Calculated properties

compound  case  method  change in electronic energy from doublet to quartet [eV]
gaseous Hf(EtCp)(NMe2)⁻  doublet, anion of: (dimethylamido)(ethylcyclopentadienyl)hafnium  ωB97M-V//ωB97X-D3(BJ)  0.60